compound  space group  method  remark  energy relative to the octahedral (1T) structure [meV/atom]
2H-TaTe2  P63/mmc  LDA  doubtful: it includes the strain energy of another functional's geometry  -9.39